Formula	System	Theory	Result
bixbyite scandium sesquioxide	substitutional Rh on the Sc site, on the 8a site with 6 O neighbours at a mean 2.12 Å	r2SCAN	nearest-neighbour Rh–O distance, charge state -2 2.34 angstrom; distance of the Rh atom from the lattice site, charge -2 0.02 angstrom; nearest-neighbour Rh–O distance, charge state -4 2.06 angstrom; distance of the Rh atom from the lattice site, charge -4 1.21 angstrom
zircon-type hafnium(IV) silicate	substitutional Rh on the Si site	HSE06	nearest-neighbour Rh–O distance, charge state -4 1.98 angstrom; distance of the Rh atom from the lattice site, charge -4 0.84 angstrom; nearest-neighbour Rh–O distance, charge state -5 1.98 angstrom; distance of the Rh atom from the lattice site, charge -5 0.90 angstrom